formula  system  theory  remark  initial-state Si 2p XPS shift produced by the defect at a single atomic site 3.9 Å from its center [eV]  initial-state Si 2p core-level shift (CLS) in binding energy due to the defect for a single atom at 4.0 Å from its centre (lower in value of 2 inequivalent sites there) [eV]  defect-induced chemical shift of the silicon 2p binding energy (initial state, one atom, higher-valued of 2 environments at 4.0 Å from the defect centre) [eV]  initial-state O 1s XPS shift produced by the defect at a single atomic site 4.1 Å from its center [eV]  initial-state Si 2p XPS shift produced by the defect at a single atomic site 4.1 Å from its center [eV]
SiO2 on Si(001) (model 3)  Si vacancy (charge 0; 0.6 Å into the Si from the interface; nearest its centre are Si at 1.8 Å, O at 1.9 Å and O at 1.9 Å) in a stack  PBEsol on HSE06 geometries  atoms' shifts narrowly missed their lab check; one small model of the interface; includes a wider rearrangement of the stack; atoms move off their sites  0.23  -0.19  0.31  0.17  0.44